Calculated properties

We ran a mean-field microkinetic model on r2SCAN+rVV10//rev-vdW-DF2 (worse than guessing on published processes) on thermal AB-cycle ALD of CoSi₂ (A = Co(CO)₃(NO), B = SiH₄) on Si-terminated CoSi₂(111) (doses: 10 Pa for 2 s then 100 Pa for 10 s, with 5 s purges) (remark: this model missed its lab check; the model has no sink for the precursor's carbon, so any that stays limits growth; saturation is unsure, as dense layers rebuild the surface; no growth of CoSi2, with solid Si3N4 favoured; that may be false, as this functional puts deposition too far uphill) and found that its net Co loading per cycle at T = 300 °C is 0.00 atoms/nm² and its net Si loading per cycle at T = 300 °C is 0.00 atoms/nm².